DFT results

- unpassivated (110) face of rutile-structured SnO2, ordered monolayer of the thiol C6H6S (R-SH → RS* + H*, R = phenyl, H* on a surface anion): rev-vdW-DF2 (remark: this kind of calculation missed its lab check; sensitive to the slab's thickness) most stable coverage by energy per molecule (among 2.33, 3.11 and 4.66) 2.33 molecules/nm²